Computed values

HSE12s run on V2Zr3C5 (#166) finished: density of states within about 0.4 eV of the Fermi energy = 0.247 states/eV per atom
BEEF-vdW run on ZnPt3Sr2Ge4 (#21), Si(Ge) center (site 3 of 3), 1 in 12 finished: density of states within about 0.4 eV of the Fermi energy = 0.424 states/eV per atom
HISS run on ordered Zr0.25Ti0.75Se2, Zr(Ti)⁰ center in a sheet, 36-atom cell finished: calculated HOMO-LUMO gap = 0.736 eV
r2SCAN run on HfCoF6 (#225), V(Co)⁰ center, 32-atom cell finished: spin polarisation near the Fermi level = -69.94 %, net spin magnetisation per cell = 11 Bohr magnetons, maximum local spin moment = 3.089 Bohr magnetons
r2SCAN run on InSc2F7 (#65), F(i)⁰ center, 30-atom cell, from the pure elements finished: formation enthalpy = -2.38 eV
PBEsol run on K2NbBr2I4 (C2/m) finished: calculated band gap Eg = 0.00 eV
HISS run on NiZn2Ba3O6 (#5) finished: hole effective mass (harmonic mean over directions) = 1.819 m_e, Hill shear modulus = 39.04 GPa, isotropic Young's modulus in the Voigt–Reuss–Hill (VRH) scheme = 103.3 GPa, highest Gamma-point phonon wavenumber of the calculated cell = 662.8 cm-1, maximum local spin moment = 1.689 Bohr magnetons, Voigt-Reuss-Hill Poisson ratio ν_VRH = 0.323
HSE06 run on (10-10) Al4CoRh2Ir surface (#166), 6.0 Å film finished: density of states within about 0.2 eV of the Fermi energy = 0.249 states/eV per atom, spin polarisation near the Fermi level = -2.15 %, maximum local spin moment = 1.820 Bohr magnetons
r2SCAN run on Fe3Co2Pt (P-3m1), (10-10) surface, 14.0 Å film (remark: doubtful: the result may have an error that comes from the set-up or the analysis) finished: maximum local spin moment = 3.303 Bohr magnetons
LDA run on (010) TiVLiSe4 surface (#8), 5.2 Å film finished: work function = 5.35 eV
r2SCAN run on Ga7P3As2Sb2 (#8), V(Ga)⁰ center (next to 4 Sb), 42-atom cell (remark: doubtful) finished: net spin magnetisation per cell = 0.111 Bohr magnetons, maximum local spin moment = 0.030 Bohr magnetons
MEAM (force field) run on PdV5 (#12) (remark: doubtful: it relaxed to a cell whose proportions differ from the given one's by over 8%) finished: lowest optical phonon frequency at Γ (imaginary shown as negative) = 152.0 cm-1
r2SCAN run on Sc2Pt3IrGe4 (C222), Al substituting for Ge (site 1 of 3), 1 in 12 finished: lattice parameter a = 5.629 Å, lattice parameter b = 5.636 Å, lattice parameter c = 10.87 Å, ⟨d⟩ from the doped site to its 8 NNs = 2.663 Å, volumetric strain based on volume per atom = -0.365 %
r2SCAN+rVV10 run on Pd2Pt7 (#162) finished: mean atomic volume = 15.0 Å^3/atom
optB88-vdW run on Cu2SrGeSe4 (#40), Bi(Ge) center, 1 in 4 (remark: doubtful: it includes the strain energy of another functional's geometry) finished: substitution energy = 0.86 eV
r2SCAN run on RuCoCu2 (P4/mmm) finished: magnetic moment = 0.77 μB per atom
r2SCAN run on CrPd4 (I4/m) (remark: not the ground state) finished: E_form = -0.11 eV per atom
r2SCAN-L run on HfZr2MoC4 (R3m) finished: density of states within about 0.4 eV of the Fermi energy = 0.254 states/eV per atom
OFR2 run on hcp Fe, Sc(Fe) center, 1 in 36 (remark: doubtful: it includes the strain energy of another functional's geometry) finished: substitution energy = 1.58 eV
r2SCAN run on ordered Hg0.5Zn0.5Se0.5Te0.5 (#115), Cd(Zn) center (next to 4 Te), 1 in 8 finished: lattice parameter a = 4.355 Å, lattice parameter c = 12.30 Å, ⟨d⟩ from the doped site to its 4 NNs = 2.793 Å, volumetric strain based on volume per atom = 1.347 %
TASK run on (11-20) AlTaN2 surface (#156), 4.7 Å film finished: IP = 2.56 eV
r2SCAN+SOC run on Ti3Rh2In3 (P-62m), neutral B interstitial, 24-atom cell, from the pure elements (remark: doubtful: it includes the strain energy of another functional's geometry) finished: formation enthalpy = 0.84 eV
LDA run on K4ZnSb2 (R-3m), (10-10) surface, 6.9 Å film (remark: doubtful: it includes the strain energy of another functional's geometry) finished: surface energy γ = 0.44 J/m^2
PBEsol run on (110) BiNa2Cs surface (#225), 11.5 Å film finished: IP = 2.49 eV